Simulation summary

[rev-vdW-DF2] bare Mo(110), band of the bend of CH bonded to two C and Ru (mixed with the bend of CH bonded to two C and two Mo; the 6th highest in wavenumber of 6 such; 4 modes per cell) at the reacting site after the step RuCp2 → Ru(C5H5)* + C5H5*, 1.1 nm² cell (remark: not checked against measurements; the product may have lower forms): IIR per cell (E ⊥ surface) = 50 km/mol
[DFT (PBEsol)] (101)-oriented alpha-cristobalite SiO2 with 4.9 Q3 Si-OH surface sites per nm², band of the bend of OH bonded to Hf and Si (one mode per cell) at the reacting site after the step O-HfCl3* + HCOOH → O-HfCl2(O2CH)* + HCl (earlier: HfCl4 binds at O-H and loses Cl as HCl), 1.6 nm² cell (remark: not checked against measurements; another conformer than in r2SCAN+rVV10; the product may have lower forms): IIR per cell (E ⊥ surface) = 100 km/mol